According to PBEsol, lithium magnesium zinc arsenide (Li₂MgZnAs₂) [P-4m2] has a lattice constant a of 4.254 Å, a lattice constant c of 6.021 Å, a density of 3.863 g/cm³ and a mean distance to the nearest neighbour of 2.594 Å. According to HSE06, Al₃NP₂ [Imm2] has a lattice constant a of 3.586 Å, a lattice constant b of 10.90 Å, a lattice constant c of 5.039 Å, a density of 2.645 g/cm³, a mean distance to the nearest neighbour of 2.063 Å and a shortest distance from N to its first shell of neighbours of 1.902 Å. At the r2SCAN level, cadmium zinc sulfide (CdZn₃S₄) [R3m] (under 3 GPa pressure) shows a lattice constant a of 3.826 Å, a lattice constant c of 38.15 Å, a density of 4.499 g/cm³, a mean distance to the nearest neighbour of 2.326 Å, a shortest distance from S to its first shell of neighbours of 2.293 Å and a longest distance from S to its first shell of neighbours of 2.492 Å. According to r2SCAN, ZrTiPd intermetallic [P4/nmm] (biaxially strained by -1.6% in the (001) plane) has a lattice constant a of 3.144 Å, a lattice constant c of 10.87 Å, a density of 7.588 g/cm³, a mean distance to the nearest neighbour of 2.781 Å, a shortest distance from Zr to its first shell of neighbours of 2.952 Å and a longest distance from Zr to its first shell of neighbours of 3.468 Å.